Computed values

| formula | symmetry | case | theory | largest persistent d-electron local moment in the paramagnet [μ_B] | max. d-shell μ_inst [μ_B] |
|---|---|---|---|---|---|
| PbSc2RuO6 | R3 | +2% biaxial strain in the (0001) plane | PBEsol+DMFT | 1.729 | 2.079 |